Simulation summary

MACE-MPA-0+D3(BJ) (machine-learned potential) predicts that rhombohedral InZnPSe (R3m) has an E$_{form}$ of -0.41 eV per atom.

DFT (PBEsol) predicts that tetragonal Ga$_2$CdCoSr (P4/mmm) (in the SrCoZnGa$_2$ lattice) has a R at 589 nm of 53.29 %, a real part of the complex refractive index at 589 nm of 4.241, an extinction coefficient k at 589 nm of 2.974, a real part of the complex refractive index at 193 nm of 1.071 and an extinction coefficient k at 193 nm of 2.003.

PET-OMAD-S (machine-learned potential) gives orthorhombic InGaY$_2$N$_4$ (Cmmm) a volume of 13.2 Å³/atom.

r2SCAN meta-GGA predicts that tetragonal AlCuSiTe$_4$ (I-4) (-3% equibiaxial strain in (001)) has a calculated minimum direct band gap of 1.555 eV.